Q: What does r²SCAN give for Nd2Co2Ga (Immm)?
A: The volume per atom is 20.3 A^3/atom.

Q: What does r²SCAN give for PtVO4 (Cmmm)?
A: The modulus of rigidity is 112 GPa and the Young's modulus of elasticity is 295 GPa.

Q: What does r²SCAN give for SrMn4O8 (P21/c)?
A: The heat of formation is -2.29 eV per atom.

Q: What does r²SCAN give for Sr2Pt2Al (C2/c)?
A: The volume per atom is 23.7 A^3/atom.

Task: estimate the r2SCAN+rVV10 result for Th3IrTe2 (C2/m).
Answer: net spin moment 0.00 Bohr magnetons per atom

Q: What does r²SCAN give for a neutral N vacancy in Zr2SnN (P63/mmc) (N-rich growth conditions)?
A: The energy of formation is 3.75 eV.

Task: estimate the HSE06 result for Rb2WF6 (P-3m1).
Answer: computed direct gap Eg^dir 2.04 eV and computed band-gap energy (incl. SOC) 1.63 eV

Task: estimate the HSE06 result for titanite-type CaAlTaO5.
Answer: net spin moment 0.00 Bohr magnetons per atom

Task: estimate the r2SCAN+rVV10 result for Hg3ZnTe4 (I-42m).
Answer: B0 45 GPa

Task: estimate the G₀W₀@r2SCAN, with the vacuum from r2SCAN result for the orthorhombic CaZrO3(010) surface (Pnma) (remark: from the mean of two faces 1.3 eV apart; about 1.2 eV more on a face of like energy).
Answer: electron affinity χ of the lowest-energy surface from G_0W_0 0.55 eV

Q: What does r²SCAN give for the CoAs(21-30) surface (P63/mmc)?
A: The surface energy is 1.30 J/m².

Q: What does r2SCAN+rVV10 give for Sr(N3)2 (P21/m)?
A: The volume per atom is 14.0 A^3/atom.